Compound; Symmetry; Case; Theory; Computed band gap [eV]; experiment
ZrO2; P42/nmc; -; DFT-HSE06; 5.67; band gap = 5.8 eV (tetragonal)
Zn₅S₂SeTe₂; R3m; +1.5% axial strain along [11̄00] at fixed cross-section; DFT-HSE06; 1.23; -
ordered LaZn₀.₅Cd₀.₅; Pmm2; lattice parameters set to La₂ZnIn values; DFT-HSE06; 0.00; -
SnNi₂La; R3̄m; -; DFT-PBEsol; 0.00; -